DFT results

- clean W(110) surface, reaction HfCp(NMe2)3 → C11H22HfN3* + H* (by C-H scission; HfCp(NMe2)3 = (cyclopentadienyl)tris(dimethylamido)hafnium) at a full inhibitor layer of methanethiol (bound by MeSH → CH3S* + ½ H2; 8.1 per nm²), 10 Pa gas pressure, 1.48 nm² cell: transition-state theory on optB88-vdW//r2SCAN+rVV10 (remark: not checked against measurements; a product has no bond to the surface, and might desorb; with estimated vibrations) log10(k_−1/s⁻¹) for the reverse step at 250 °C -4.3
- amorphous SiO2 with 4.1 OH per nm², carrying the product of O-H* + MoCp2H2 → O-MoH(C5H5)2* + H2, reaction MoH(C5H5)2* + H2 → MoH2(C5H5)2* + H* (with that H on an atom that held the fragment), 10 Pa gas pressure, 1.45 nm² cell: transition-state theory on ωB97M-V//r2SCAN+rVV10 (remark: not checked against measurements; a product has no bond to the surface, and might desorb; an approximate top, which may be no true saddle; one patch of a glass that a learned potential made; other bonds change too; the precursor's own reaction is doubtful; the slab has a lower form) log10(k_−1/s⁻¹) for the reverse step at 250 °C 1.0
- clean Cu(111) surface, reaction HfCp(NMe2)3 → C11H22HfN3* + H* (by C-H scission; HfCp(NMe2)3 = (cyclopentadienyl)tris(dimethylamido)hafnium) at a full inhibitor layer of 2,2,6,6-tetramethyl-3,5-heptanedione (enol) (bound by Hthd → C11H19O2* + ½ H2; 1.3 per nm²), 10 Pa gas pressure, 1.48 nm² cell: transition-state theory on rev-vdW-DF2//r2SCAN+rVV10 (remark: not checked against measurements; a product has no bond to the surface, and might desorb; the inhibitors move aside, over an unknown barrier; with estimated vibrations) log10(k_−1/s⁻¹) for the reverse step at 250 °C 12.3
- amorphous Si3N4 with 4.3×10¹⁴ cm⁻² NH2 and 4.3×10¹⁴ cm⁻² NH, reaction C7H5O2* + H* → PhCOOH at a full inhibitor layer of benzoic acid (bound by PhCOOH + NH2* → C7H5O2* + NH3; 4.3 per nm²), cell footprint 1.16 nm²: transition-state theory on rev-vdW-DF2//r2SCAN+rVV10 (remark: r2SCAN+rVV10 missed its lab check on layers' densities and losses; its edge-sharing tetrahedra may be unusually reactive; one patch of a glass that a learned potential made; other bonds change too; the saddle may be that of another motion; the slab has a lower form) log10(k_−1/s⁻¹) for the reverse step at 250 °C 12.1
- bare TiN(100) slab, reaction MoO2Cl2 → MoO2Cl* + Cl* at a full inhibitor layer of acetylacetone (enol) (bound by Hacac → C5H7O2* + ½ H2; 3.4 per nm²), 10 Pa gas pressure, 1.78 nm² cell: transition-state theory on rev-vdW-DF2//r2SCAN+rVV10 (remark: not checked against measurements; with estimated vibrations) log10(k_−1/s⁻¹) for the reverse step at 400 °C 3.1
- amorphous HfO2 surface bearing 6.7 OH groups per nm², reaction O-H* + WF6 → O-WF5* + HF, 10 Pa gas pressure, 1.19 nm² cell: transition-state theory on ωB97M-V//r2SCAN+rVV10 (remark: r2SCAN+rVV10 missed its lab check on sticking probabilities; a higher saddle may lie on the way; a lower path may exist; one patch of a glass that a learned potential made) log10(k_−1/s⁻¹) for the reverse step at 250 °C 7.5, log10 of the reactive sticking coefficient at 250 °C 0.0
- clean Mo(110) surface, reaction [C4H9S]* + MoCl5 → Cl* + [C4H9S]MoCl4* at a full inhibitor layer of butanethiol (bound by BuSH → C4H9S* + ½ H2; 5.9 per nm²), less one molecule per cell,, 10 Pa gas pressure, 1.54 nm² cell: transition-state theory on optB88-vdW//r2SCAN+rVV10 (remark: not checked against measurements; from a constrained structure, not a true saddle; other bonds change too; the top may be a constrained point on the way into the layer; with estimated vibrations) log10(k_−1/s⁻¹) for the reverse step at 400 °C -8.9
- clean Ru(0001) surface, reaction RuO4 → RuO3* + O* at a full inhibitor layer of butyl(dimethylamino)dimethylsilane (bound by SiMe2(nBu)(NMe2) → SiC8H20N* + ½ H2; 1.9 per nm²), 10 Pa gas pressure, 1.57 nm² cell: transition-state theory on r2SCAN+rVV10 (remark: not checked against measurements; an unconfirmed saddle; the inhibitors move aside, over an unknown barrier; with estimated vibrations) log10(k_−1/s⁻¹) for the reverse step at 250 °C 10.4, log10 of the reactive sticking coefficient at 250 °C 0.0
- Si(100)-(2×1), with one H on each dimer atom, reaction Si-H* + Hf(MeCp)2Me2 → Si-Hf(MeCp)2Me* + CH4 (Hf(MeCp)2Me2 = dimethylbis(methylcyclopentadienyl)hafnium), 1.18 nm² cell, gas at 10 Pa: transition-state theory on optB88-vdW//r2SCAN+rVV10 (remark: r2SCAN+rVV10 missed its lab check on sticking probabilities) log10(k_−1/s⁻¹) for the reverse step at 250 °C -6.5, log10 of the reactive sticking coefficient at 250 °C -9.3
- amorphous Al2O3 with 7.2 OH per nm², reaction OH* + HCOOH → O2CH* + H2O, 1.11 nm² cell, gas at 10 Pa: transition-state theory on HSE06-D3(BJ)//r2SCAN+rVV10 (remark: r2SCAN+rVV10 missed its lab check on sticking probabilities; one patch of a glass that a learned potential made; the slab has a lower form; with estimated vibrations) log10(k_−1/s⁻¹) for the reverse step at 250 °C 12.0, log10 of the reactive sticking coefficient at 250 °C -0.3
- 4H-SiC(0001):H (one Si–H bond per topmost Si), reaction Si-H* + MoOCl4 → Si-(MoOCl4·H)*, 10 Pa gas pressure, 0.98 nm² cell: transition-state theory on HSE06-D3(BJ)//r2SCAN+rVV10 (remark: r2SCAN+rVV10 missed its lab check on sticking probabilities; on the hexagonally stacked one of this polytype's two terraces) log10(k_−1/s⁻¹) for the reverse step at 250 °C -3.5